InAs3 (space group R-3m) by r2SCAN → average atomic basin volume of indium from Bader analysis 21.2 Å^3, average atomic basin volume of arsenic from Bader analysis 24.2 Å^3
rhombohedral nickel gold arsenide (NiAu₃As₈) (space group R-3, no. 148) by r2SCAN → average atomic basin volume of nickel from Bader analysis 12.2 Å^3, average atomic basin volume of gold from Bader analysis 20.5 Å^3, average atomic basin volume of arsenic from Bader analysis 19.4 Å^3
LiMnVF6 (space group P321) by r2SCAN+U → average atomic basin volume of lithium from Bader analysis 2.9 Å^3, average atomic basin volume of manganese from Bader analysis 10.0 Å^3, average atomic basin volume of vanadium from Bader analysis 7.8 Å^3, average atomic basin volume of fluorine from Bader analysis 13.5 Å^3
orthorhombic Mg₅Ge₂Bi₂ (space group Cmce, no. 64) by r2SCAN → average atomic basin volume of magnesium from Bader analysis 7.4 Å^3, average atomic basin volume of germanium from Bader analysis 38.1 Å^3, average atomic basin volume of bismuth from Bader analysis 46.2 Å^3
monoclinic Mn₂(TeO₃)Br₂ (space group P2₁/m, no. 11) by r2SCAN+U+rVV10 → average atomic basin volume of manganese from Bader analysis 10.9 Å^3, average atomic basin volume of oxygen from Bader analysis 13.9 Å^3, average atomic basin volume of tellurium from Bader analysis 20.1 Å^3, average atomic basin volume of bromine from Bader analysis 33.1 Å^3
monoclinic Sc-Cu-Zn compound ScCuZn₃ (space group P2₁/m, no. 11) by r2SCAN → average atomic basin volume of scandium from Bader analysis 11.9 Å^3, average atomic basin volume of copper from Bader analysis 16.6 Å^3, average atomic basin volume of zinc from Bader analysis 16.3 Å^3
tetragonal barium bismuth aluminum oxide (BaBi₂Al₄O₁₂) (space group I4/m, no. 87) by r2SCAN → average atomic basin volume of barium from Bader analysis 25.3 Å^3, average atomic basin volume of bismuth from Bader analysis 12.2 Å^3, average atomic basin volume of aluminum from Bader analysis 3.2 Å^3, average atomic basin volume of oxygen from Bader analysis 13.5 Å^3
monoclinic Ba-Mg-Au compound BaMg₃Au (space group P2₁/m, no. 11) by r2SCAN → average atomic basin volume of barium from Bader analysis 29.2 Å^3, average atomic basin volume of magnesium from Bader analysis 20.7 Å^3, average atomic basin volume of gold from Bader analysis 44.8 Å^3